Simulation summary

Crystal, Symmetry, Case, Theory, Result
Pt5Au3Ag2, P1, -, PET-OMat-S (machine-learned potential), enthalpy of formation 0.02 eV/atom
Si2CGe, R3m, "(11-20) surface, 7.1 Å film", DFT-PBE, surface energy γ 1.10 J m⁻²